reaction Ru(cymene)(chd)* + O* → Ru(cyclo[C(CH(CH3)2)CHCHC(CH2)CHCH])(chd)* + OH* on Ru(0001), chd: 1,3-cyclohexadiene, cymene: p-cymene
functional: harmonic transition-state theory on RPBE//rev-vdW-DF2
remark: an adsorbate's ring lies on the surface, and has nearly left its metal
common logarithm of the rate constant of the back reaction in s⁻¹ per site, at 300 °C and unit coverages: -8.2

OH-terminated m-ZrO2(-111) (4.5 bridging OH nm⁻²), surface Zr atom (bonded to 6 O, and to N of the adsorbate; 1.5 Å below the adsorbate-free surface's top heavy atom) beside intact adsorbed HNMe2, at a coverage of 0.75/nm²
functional: PBEsol ΔSCF on r2SCAN+rVV10 geometries
remark: its lab check passed, but had no case like this; less sure for a transition metal in a compound
zirconium 3d5/2 core-electron binding energy shift (ΔCEBE) from the same level in the substrate: -0.25 eV

diamond cubic silicon, complex of a substitutional carbon dopant and a substitutional gold dopant, lowest-energy structure taken separately for each charge
functional: DFT-HSE06
remark: the spin is unsure
relaxation volume at charge -1, Fermi level at the top of the valence band: -21.7 Å^3
relaxation volume of the defect with charge -1, electron chemical potential at the CBM: -18.9 Å^3
formation energy shift per percent of tensile biaxial (001) strain, q = -1, at EF = EV: 167 meV/%
lowest slope of formation energy vs. tensile strain among defect orientations, uniaxial stress along [110], charge -1, Fermi level at the valence band maximum: 36 meV/%
formation energy change per unit tensile strain under [110] uniaxial stress, highest value over orientations, q = -1, EF at the valence band maximum: 120 meV/%

α-cristobalite SiO2(101) with 4.9 single silanols per nm², reaction O-SiH2Me* + H2O → O-SiHMe(OH)* + H2 (co-reactant's ligand exchange; following O-H* + SiH3Me → O-SiH2Me* + H2; the grafted Si is bonded to one O of the surface), 1.63 nm² cell
functional: transition-state theory on RPBE//r2SCAN+rVV10
remark: r2SCAN+rVV10 missed its lab check on barriers
common logarithm of the rate coefficient in s⁻¹ for reaction from the adsorbed state at T = 300 °C: -1.5
common logarithm of the rate coefficient in s⁻¹ for reaction from the adsorbed state at T = 400 °C: 0.2

clean Ge(001)-2×1, strained by −3.0% in its plane, neutral Pb atom on Ge's site, 1.20 nm² cell
functional: RPBE//r2SCAN+rVV10
remark: r2SCAN+rVV10 missed its lab check
E_seg, 9th → 1st (outermost) layer (negative if favorable): -1.41 eV
E(layer 3, between dimer rows) − E(layer 9): -0.35 eV
segregation energy to the 4th atomic layer from the 9th, between the dimer rows (negative = energetically favored): -0.16 eV
segregation energy to the 6th atomic layer from the 9th (negative = energetically favored): -0.09 eV

a-Si3N4 surface at coverages of 4.3 nm⁻² for NH2 and 4.3 nm⁻² for NH, etch step (*N)3SiF + HF(g) + NH3(g) → (*N)2SiF2 + *NH + NH3(g) (HF breaking the Si-N back bond, with NH3 as the proton's relay), cleavage of the 1.73 Å bond of the Si initially coordinated by F at 1.60 Å and N at 1.73, 1.76 and 1.78 Å, cell area 1.16 nm²
functional: rev-vdW-DF2//r2SCAN+rVV10
remark: r2SCAN+rVV10 missed its lab check on barriers; a higher saddle may lie on the way; its edge-sharing tetrahedra may be unusually reactive; one patch of a glass that a learned potential made; one site of one small amorphous model; other bonds change too; the surface is metastable, as it has a lower form
transition-state energy relative to the separated reactants: -0.19 eV

MgF2(110), ligand transfer F* + Sn(acac)2 → acac* + SnF(acac), which hands acac to a top Mg atom (originally bonded to 5 F), 1.58 nm² cell
functional: ωB97M-V//r2SCAN+rVV10
remark: r2SCAN+rVV10 missed its lab check on barriers; a lower path may exist; a more strongly bound state lies off this path; the saddle may be that of another motion
maximum energy climb along the path through desorption, from any state to a later one: 1.26 eV

Zn4SeS3 in P-43m, Hf on Zn's site, an ordered alloy, in the growth that favours it most, with chemical potentials relative to the elements of -1.48 eV for Hf and 0 eV for Zn
functional: r2SCAN with HSE06 band edges
remark: not checked against measurements
formation energy at the VBM for charge state +2: -1.61 eV
formation energy at the VBM for charge state +1: 0.43 eV
formation energy at the VBM for charge state 0: 2.95 eV
formation energy at the VBM for charge state -1: 6.02 eV
formation energy at the VBM for charge state -2: 9.55 eV
formation energy with the Fermi level at midgap: 1.43 eV